## intermetallic LaYAgAl in P4mm
BLYP results
density of states within about 0.2 eV of the Fermi energy: 0.762 states/eV per atom
mean carrier speed at the Fermi energy: 3.005 10⁵ m/s

## TaP in Cmcm, +1% biaxial strain in the (001) plane
DFT-r2SCAN results
cell length a: 3.223 Å
unit-cell edge length b: 9.007 Å
c lattice constant: 4.354 Å
mass density: 11.14 g/cm3
mean nearest-neighbor separation: 2.508 Å
shortest P nearest-neighbour distance: 2.508 Å
experiment: unstrained TaP (I41md): density = 11.1 g/cm³

## ecandrewsite (zinc metatitanate), +0.5% uniaxial strain along [0001]
revTPSS results
harmonic average of the effective mass of holes over crystal directions: 1.402 mₑ

## Sr₂RuAlO₆ (strontium ruthenium aluminum oxide) in Fm3̄m
MACE-MPA-0 (machine-learned potential) results
remark: not the ground state
V/N: 11.8 Å3/atom

## Ba2PbTiO6 in Fm-3m, +1% biaxial strain in the (001) plane
DFT-HSE06 results
calculated direct band gap: 2.853 eV

## Cd2Ge2Sb3P in C2
MACE-MPA-0 (machine-learned potential) results
V/N: 29.8 Å3/atom

## Br5 Cl1 Ga2 in Pm
PBEsol+D3(BJ) results
m_e*: 0.74 mₑ

## Ba1 La1 Nb1 O6 Sr1 in Cm
DFT-HSE06 results
calculated direct band gap: 4.886 eV
median photon energy of the optical transitions: 9.799 eV

## intermetallic Hf₅In₃ in Cmmm
DFT-r2SCAN results
density of states within about 0.2 eV of the Fermi energy: 0.667 states/eV per atom
polycrystalline shear modulus in the Voigt-Reuss-Hill approximation: 54.19 GPa
Hill-averaged Young's modulus: 138.7 GPa
ν (Hill average): 0.280
longitudinal sound velocity v_l (polycrystalline): 3.863 km s⁻¹
v_t (polycrystal): 2.136 km s⁻¹

## intermetallic MnAl₆ in Cmcm, -0.75% uniaxial strain along [001]
r2SCAN+rVV10 results
density of states within about 0.4 eV of the Fermi energy: 0.313 states/eV per atom
strain energy: 0.336 meV/atom
uniaxial stress σ (positive in tension): -1.188 GPa

## In3Al2P5 in R-3m
WC results
V/N: 19.0 Å3/atom

## Pd8Se7S in P1, at 1.5 GPa
DFT-PBEsol results
calculated band gap: 0.00 eV

## AlSn₂NbO₆ (aluminum tin niobium oxide) in Amm2
AM05 results
remark: doubtful: it includes the strain energy of another functional's geometry
E_form: -2.12 eV per atom

## intermetallic CrRu₂ZnGa in Pmmn
DFT-PBEsol results
V/N: 13.1 Å3/atom

## intermetallic TiCoNi₂Al₄ in P4/mmm
PET-OMat-S (machine-learned potential) results
E_form: -0.51 eV per atom

## Ca3HgO in Pm-3m, on the lattice of Ca3ZnO
PET-OMat-S (machine-learned potential) results
longitudinal sound velocity v_l (polycrystalline): 4.267 km s⁻¹
v_t (polycrystal): 2.354 km s⁻¹
Debye temperature from elastic wave velocities: 275.6 K